Calculated properties

r2SCAN run on SmPuN2Br in P21/m, #11 finished: ΔEf = -1.76 eV/atom
r2SCAN run on Pd8Pt2In in C2/m, #12 finished: ΔEf = -0.20 eV/atom